Calculated properties

compound; space group; case; functional; remark; formation energy [eV]
AsS2; -; neutral V_S center (next to 1 S) in a sheet, in the sulfur-rich limit, using a cell of 30 atoms; vdW-DF2; doubtful: it includes the strain energy of another functional's geometry; 0.30
PtAg15; P-6m2; neutral C_i center, in the platinum-rich limit, using a cell of 32 atoms; DFT-PBEsol; doubtful: the cell, or its vacuum, may be too small for this result; 3.12